ordered Sc0.5In0.5N in P2/m, neutral Sc-on-In antisite defect (site 2 of 2), 24-atom simulation cell, with respect to the elemental phases; r2SCAN; formation enthalpy -4.46 eV
MoTaSe4 in P-6m2, neutral missing Mo atom, 24-atom simulation cell, with respect to the elemental phases; PET-OMat-S (machine-learned potential) (remark: doubtful: it includes the strain energy of another functional's geometry); formation enthalpy 4.72 eV
A-type Y2O3 in P-3m1, neutral O vacancy (4-fold site), 30-atom cell, Y-rich; PBE (remark: doubtful: it includes the strain energy of another functional's geometry); formation enthalpy 0.47 eV
alpha-LiH2N in I-4, neutral Li vacancy (14-fold site), 32-atom cell, from the pure elements; PBEsol; formation enthalpy 3.43 eV
W2Nb in I4/mmm, neutral missing W atom, 27-site supercell, μ_W at the W-rich limit; vdW-DF2 (remark: doubtful: it includes the strain energy of another functional's geometry); formation enthalpy 2.94 eV
GaInScN3 in P3m1, neutral In-on-Ga antisite defect, 24-atom simulation cell, with respect to the elemental phases; r2SCAN (remark: doubtful: it includes the strain energy of another functional's geometry); formation enthalpy 0.56 eV
ScYSiO5 in C2, neutral Y self-interstitial, 32-atom simulation cell, with respect to the elemental phases; r²SCAN+rVV10 (remark: doubtful: it includes the strain energy of another functional's geometry); formation enthalpy 4.12 eV
ordered Hg0.8Zn0.2Te in Cm, neutral missing Hg atom (site 3 of 4), 30-atom simulation cell, with respect to the elemental phases; PBEsol+D3(BJ) (remark: doubtful: it includes the strain energy of another functional's geometry); formation enthalpy 2.07 eV
ordered Mg0.375Zn0.625O in P3m1, neutral missing O atom (site 7 of 8), 48-atom simulation cell, with respect to the elemental phases; MACE-MPA-0 (machine-learned potential); formation enthalpy 4.22 eV
L12 Pt3Mn in Pm-3m, neutral missing Mn atom, 32-site supercell, μ_Mn at the Mn-rich limit; PBE; formation enthalpy 2.17 eV
GeSi5 in I-4m2, neutral missing Si atom (site 3 of 3), 30-site supercell, μ_Ge at the Ge-rich limit; PBEsol; formation enthalpy 3.24 eV
ordered Sn0.5Ge0.5O2 in Pmn21, neutral missing Sn atom, 24-atom simulation cell, with respect to the elemental phases; PET-OMat-S (machine-learned potential); formation enthalpy 10.84 eV
rhombohedral Sb2Te3 in R-3m, neutral Te-on-Sb antisite, 35-atom cell, Sb-rich; PBE+D3(BJ); formation enthalpy 1.08 eV
m-HfO2, neutral Hf self-interstitial, 24-site supercell, μ_Hf at the Hf-rich limit; PBEsol (remark: doubtful); formation enthalpy 5.47 eV
CdHgI4 in P-4m2, neutral Cd vacancy, 24-atom cell, from the pure elements; PBE+D3(BJ); formation enthalpy 2.96 eV
YSc2InN4 in I-4m2, neutral In vacancy, 32-atom cell, from the pure elements; PBEsol; formation enthalpy 4.51 eV
InAlO3 in R32, neutral Al-on-In antisite, 40-atom cell, from the pure elements; PBEsol+D3(BJ) (remark: doubtful: it includes the strain energy of another functional's geometry); formation enthalpy -3.74 eV
NiLaBN in P4/nmm, neutral B-on-Ni antisite defect, 32-atom simulation cell, with respect to the elemental phases; PBE; formation enthalpy 1.38 eV
ordered Ga0.6Al0.4N in Cm, neutral missing N atom (site 3 of 5), 30-atom simulation cell, with respect to the elemental phases; PBEsol; formation enthalpy 4.31 eV
rutile-type SiO2, neutral F interstitial, (001) biaxial strain ε = +1.2%, 24-atom cell, Si-rich limit; PBE; formation enthalpy 5.12 eV
BiSb3S2Te4 in Cm, neutral Bi-on-Te antisite (site 3 of 4), 30-atom cell, from the pure elements; r²SCAN+D4; formation enthalpy 1.07 eV
ordered In0.25Ga0.25Al0.5N in P-42m, neutral missing In atom, 32-atom simulation cell, with respect to the elemental phases; PET-OMat-S (machine-learned potential); formation enthalpy 5.64 eV
Si4Ge3C in P-43m, neutral missing C atom, 32-atom simulation cell, with respect to the elemental phases; PBE; formation enthalpy -0.11 eV
Ge5Si2C in P3m1, neutral C-on-Si antisite defect (site 1 of 2), 32-atom simulation cell, with respect to the elemental phases; PBE (remark: doubtful: it includes the strain energy of another functional's geometry); formation enthalpy 1.24 eV